Simulation summary

HSE06 run on SrRhGa intermetallic in P4/nmm, (101) surface plane, d_slab = 11.2 Å finished: average DOS within approximately ±0.2 eV of the Fermi level = 0.628 states/eV per atom
BEEF-vdW run on magnesium platinum palladium boride Mg2Pt4Pd2B, (101) thin film, roughly 9 Å in thickness, a {111} face of the cubic parent, outermost magnesium substituted with mercury (remark: doubtful) finished: average DOS within approximately ±0.2 eV of the Fermi level = 0.518 states/eV per atom
HSE12s run on LaPtPdGa2 in P4/nmm, (100) surface, 6.5 Å film finished: average DOS within approximately ±0.2 eV of the Fermi level = 0.443 states/eV per atom
r2SCAN run on Sr4Ag intermetallic in Fdd2, (010) surface plane, d_slab = 11.3 Å finished: average DOS within approximately ±0.2 eV of the Fermi level = 0.957 states/eV per atom